Q: What does RPBE ΔSCF on r2SCAN+rVV10 geometries give for a surface Rh atom (bonded to 9 Rh, and to O of the adsorbate; 0.1 Å above the adsorbate-free surface's top heavy atom) beside intact adsorbed SOCl2 on uncovered (111) face of rhodium (surface coverage 1.01 nm⁻²) (remark: at best metastable, as a reacted form is lower)?
A: The Rh 3d5/2 core-level binding energy (CLBE, Fermi-level reference, aligned to one measured peak) is 306.91 eV and the EB(Rh 3d5/2) − EB(substrate Rh 3d5/2) is -0.31 eV.